Task: estimate the r2SCAN-D4//PBE0-D3(BJ) result for the gas-phase reaction [HfMe4]2 → 2 HfMe4 (remark: not checked against measurements).
Answer: ΔH_diss at 298 K 31.6 kJ/mol

Task: estimate the DFT-HSE06 result for interstitial Al in tetragonal BaTiO3 [No. 99] (remark: the perfect host is probably unstable at 0 K).
Answer: nearest-neighbour distance dNN of Al (neighbour: O), charge +3 1.78 Å

Task: estimate the LAK on r2SCAN geometries result for an In atom (bonded to 5 O and 1 H; to 5 O without the defect; 2.17 Å from the defect) at an O vacancy holding two H (charge 0; as two H on metals; the missing O was bonded to 2 In and 2 Zn; nearest metals Zn at 2.1 Å, In at 2.2 Å, Zn at 2.6 Å, In at 3.2 Å and Ga at 3.4 Å) in amorphous InGaZnO4 of low density (5.24 g/cm³) (remark: such values missed their lab check, which had only other elements; a learned potential made the glass; includes a lasting rearrangement of the glass; the sign means little, as η is near 1).
Answer: ¹¹⁵In NQCC (C_Q) -201 MHz

Q: What does DFT-r2SCAN give for oxygen vacancy near the a-HfO2/a-InGaZn4O7 interface (site with 2 Ga and 2 Zn neighbors in amorphous InGaZn4O7, 5.1 Å away from interface 2, electron chemical potential at the a-InGaZn4O7 VBM, with respect to O2 molecules) (remark: one site in one model; the defect moves or rebonds away from this site; a lower structure may be missing; not checked against measurements)?
A: The ΔEf, charge state +2 is 0.22 eV.

Q: What does a collision-limit estimate on ωB97M-V//PBE0-D3(BJ) give for the gas-phase reaction [GaCl2(OiPr)]2 → 2 GaCl2(OiPr) (remark: not checked against measurements)?
A: The log10 k∞ (s⁻¹), upper bound, 200 °C is -5.3, the log10 k∞ (s⁻¹), upper bound, 300 °C is -0.6 and the log10 k∞ (s⁻¹), upper bound, 400 °C is 2.6.

Q: What does DD-r2SCAN give for a Si dopant on a N site in wurtzite GaN (N↑ − N↓ equivalent to 1 μB at q = +4 and 0 μB at q = +3, higher-lying local minimum at q = +4) (remark: it has rearranged away from the named sites; one charge is never the lowest (negative U); the same atoms are lower as another defect; an unsure charge correction)?
A: The E(+3/+4) - E_VBM is 0.91 eV and the E_CBM - E(+3/+4) is 2.78 eV.

Q: What does B2GP-PLYP-D3(BJ)//ωB97X-D3(BJ) give for gaseous GaCl(NMe2)2 (name: chlorobis(dimethylamido)gallium)?
A: The VIE is 7.94 eV.

Task: estimate the DFT-PBEsol result for monoclinic (P21/c) ZrO2 with Ni on 3.12% of the cation sites and compensating vacancies on 1.56% of the O sites (stress-free, one quasi-random Zr31NiO63 cell) (remark: not checked against measurements).
Answer: ⟨ε∞⟩ 5.31

Task: estimate the ωB97M-V//PBE0-D3(BJ) result for the gas-phase reaction AlH2(OEt) → AlH2(OH) + C2H4 (remark: not checked against measurements).
Answer: single-step enthalpy barrier at 298 K 266.0 kJ/mol, ΔG‡ (298 K, 1 bar), one step 266 kJ/mol, ΔG‡ (500 K, 1 bar), one step 266 kJ/mol and ΔG‡ (700 K, 1 bar), one step 266 kJ/mol

Q: What does rev-vdW-DF2 give for the reaction Ru(acac)* + O* → Ru(CH3C(O)CHC(CH2)O)* + OH* on Ru(0001) (acac: acetylacetonate) (remark: this method missed its lab check)?
A: The activation barrier with respect to the separately adsorbed reactants is 1.34 eV.

Task: estimate the RPBE-D3//r2SCAN+rVV10 result for SiH4 on the fluorinated β-Ga2O3(010) surface carrying 2.9 terminal and 8.7 bridging F atoms per nm² (undissociated, 0.73 molecules/nm²) (remark: not checked against measurements; the surface is metastable, as it has a lower form).
Answer: adsorption energy (negative if bound) -0.43 eV

Q: What does HSE06 on r2SCAN geometries give for an interstitial copper impurity in amorphous hydrogenated silicon-rich nitride (SiN:H, 13% H) (EF = (E_VBM + E_CBM)/2) (remark: not checked against measurements; the glass is a bond-switching model)?
A: The most stable charge state is 1 e.